Computed values

DFT (r2SCAN) run on substitutional N at the O site in amorphous InGaZnO4, fourfold-coordinated O site, originally 1.86 Å from Ga, 2.17 Å from In, 2.18 and 2.19 Å from two Zn (remark: a learned potential made the glass; not checked against measurements, and a related check on crystals missed; one site in one model) finished: ε(+1/-1) − Ev = 1.09 eV
hybrid DFT (HSE06) run on tetragonal BaTiO3 (P4mm), Zn on Ba's site (remark: the perfect host is probably unstable at 0 K; a charge may not be stable; the carriers may be the host's own; the host's gap is unsure) finished: ε(+4/+3) − Ev = 0.20 eV, Ec − ε(+4/+3) = 3.17 eV
hybrid DFT (HSE06) run on beta-silicon nitride (No. 176), nitrogen–silicon divacancy, N site type: 3 × Si at mean 1.73 Å, spin polarization 0 μB at q = -1 and 1 μB at q = -2, metastable minimum used for q = -1 (remark: a lower electronic state was found; one charge is never the lowest (negative U)) finished: ε(-1/-2) − Ev = 0.71 eV, Ec − ε(-1/-2) = 5.06 eV
DD-RSH-CAM run on cubic SrTiO3 (Pm-3m), Cr on Sr's site (remark: less sure for a partly filled d or f shell; this method missed its lab check) finished: ε(+3/+1) − Ev = 0.91 eV, Ec − ε(+3/+1) = 3.35 eV, ε(+1/0) − Ev = 3.28 eV, Ec − ε(+1/0) = 0.99 eV